First-principles data

According to DD-r2SCAN, N_O–V_Mg in MgO (lowest-energy configuration for each charge state) (remark: not checked against measurements) has a (-2/-1) thermodynamic transition level above the valence band edge of 3.39 eV, a pressure coefficient of the (-1/-2) charge transition level with respect to the valence band edge of 13 meV/GPa and a pressure coefficient of the (-1/-2) transition level relative to the conduction band, as depth below the CBM of 51 meV/GPa.

According to DD-RSH-CAM, C on O's site in cubic Sc2O3 (space group Ia-3) (remark: the host's gap may be too wide) has a (+2/+4) thermodynamic transition level above the valence band edge of 3.66 eV, a (+2/+4) thermodynamic transition level below the conduction band edge of 3.62 eV, a (+1/+2) thermodynamic transition level above the valence band edge of 4.01 eV, a (+1/+2) thermodynamic transition level below the conduction band edge of 3.27 eV, a (-2/-1) thermodynamic transition level above the valence band edge of 4.94 eV and a (-2/-1) thermodynamic transition level below the conduction band edge of 2.34 eV.